With PBEsol, quasi-harmonic to first order, we obtain for TiTaH4 (I41/amd) a mean linear thermal expansion at 300 K by PBEsol of 5.2 10⁻⁶/K, a mean linear thermal expansion from 300 to 1000 K by PBEsol of 9.4 10⁻⁶/K, a mean Grüneisen parameter at 300 K by PBEsol of 1.20 and a thermal pressure coefficient at 300 K by PBEsol of 2.56 MPa/K. Calculations on MgSc2S4 (Fd-3m) with PBEsol, quasi-harmonic to first order yield a mean linear thermal expansion at 300 K by PBEsol of 7.1 10⁻⁶/K, a mean linear thermal expansion from 300 to 1000 K by PBEsol of 8.0 10⁻⁶/K, a mean Grüneisen parameter at 300 K by PBEsol of 0.90 and a thermal pressure coefficient at 300 K by PBEsol of 1.57 MPa/K.